| compound | space group | system | functional | remark | electron affinity (EA) [eV] | observed |
|---|---|---|---|---|---|---|
| In2Ga3P4As | Imm2 | (100) surface, 8.0 Å film | HISS | - | 3.85 | - |
| ordered Mg0.5Cd0.25Zn0.25O | I-42m | (100) face, 11.8 Å film | r²SCAN | - | 5.94 | - |
| ordered Mg0.2Cd0.8O | I4/m | (001) face, 4.6 Å film | r²SCAN+D3(BJ) | - | 4.11 | - |
| PdRb2O2 | Cmc21 | (010) face, 16.8 Å film | r²SCAN | - | 1.25 | - |
| ordered Ga0.2Al0.8As0.4Sb0.6 | I-4m2 | (100) face, 6.3 Å film | HSE | - | 4.77 | - |
| Mg2SrP2 | P-3m1 | (11-20) face, 12.8 Å film | HSE12s | - | 2.41 | - |
| AlZn2AgSe4 | I-42m | (100) face, 5.8 Å film | HSE | - | 4.03 | - |
| ordered Ga0.8Al0.2P0.6As0.4 | R3m | (11-20) face, 3.9 Å film | DFT-LDA | - | 3.96 | - |
| HgCd2Te3 | - | thin (010)-oriented layer, about 14 Å thick ({110} on the underlying cubic axes), with Se for the outermost Te | GGA-PBEsol | - | 4.57 | - |
| KCO2H | Cmcm | (100) surface, 11.7 Å film | r²SCAN | - | 2.35 | - |
| PbSe | P63/mmc | (11-20) face, 4.2 Å film | GGA-PBEsol | - | 3.64 | PbSe (Fm-3m): electron affinity 4.2 eV |
| HgCu2SiSSe3 | Cm | (010) face, 4.0 Å film | r²SCAN | - | 4.54 | - |
| AuSrP | Immm | (100) face, 4.3 Å film | HSE | - | 2.84 | - |
| ordered Cd0.6Zn0.4Se0.4Te0.6 | Imm2 | (100) face, 8.7 Å film | r²SCAN | - | 3.76 | - |
| SnI2 | C2/m | sheet, 1 layer | rVV10 | - | 4.03 | - |
| CrNaSe2 | R3m | (11-20) face, 9.3 Å film | r²SCAN | - | 4.25 | - |
| TlI-type TlBr | - | atomically thin sheet, 2 layers | r²SCAN+rVV10 | - | 2.53 | - |
| HfSSe | C2/c | atomically thin sheet, 2 layers | r²SCAN+D3(BJ) | - | 5.02 | - |
| CoNbTe2 | P3m1 | atomically thin sheet, 2 layers | HSE06+D3(BJ) | doubtful | 5.03 | - |
| ordered Ga0.8Al0.2P | R3m | (11-20) face, 3.8 Å film | r²SCAN | - | 3.67 | - |
| IrKCs2H6 | Fm-3m | (110) face, 6.2 Å film | HSE | - | 1.17 | - |
| VOF | P41212 | (001) face, 6.1 Å film | HSE12 | doubtful: this k-mesh is coarse for a metal | 2.88 | - |
| AlGa4N3P2 | C2 | (100) face, 3.8 Å film | r²SCAN | - | 4.74 | - |
| SnCu2S2Se | Cmc21 | (110) face, 5.8 Å film | GGA-PBEsol | - | 4.49 | - |
| HfS2 | Fd-3m | (001) face, 12.8 Å film | GGA-PBEsol | - | 5.31 | - |
| BaLiP | P63/mmc | (11-20) face, 9.0 Å film | GGA-PBEsol | - | 2.09 | - |
| ordered Cd0.5Hg0.5Se0.5Te0.5 | Pmc21 | (110) face, 7.7 Å film | BEEF-vdW | - | 4.52 | - |
| BeZnTe2 | I-42d | (110) surface, 10.3 Å film | r²SCAN+SOC | - | 3.32 | - |
| ZrSHBr | R3m | sheet, 4 layers | r²SCAN+D3(BJ) | doubtful | 6.97 | - |
| BaSiF6 | Fm-3m | (110) face, 15.1 Å film | HSE | - | 1.96 | - |
| Al5NP3As | Imm2 | (100) face, 7.5 Å film | r²SCAN | - | 4.00 | - |
| ordered Cd0.5Hg0.5O | R-3m | (11-20) face, 7.0 Å film | SOGGA | - | 4.45 | - |